DFT results

Compound, Symmetry, Case, Method, Remark, ¹⁷⁷Hf A-tensor eigenvalue of smallest magnitude [MHz], Intermediate-magnitude principal value of the ¹⁷⁷Hf hyperfine tensor [MHz], Hafnium-177 hyperfine interaction tensor eigenvalue farthest from zero [MHz]
monoclinic HfO2, No. 14, "O-site F, charge 0, spin 1/2, on the O site with 3 Hf at a mean 2.08 Å, about C1 symmetry, nucleus: Hf with 7 O at 2.04 to 2.25 Å, 3.53 Å from the atom with the most spin", HSE, "hardly checked against measurements for such a metal; the orbital term is left out, and may be large; the isotropic part lacks core polarization", 10.7, 11.6, 11.9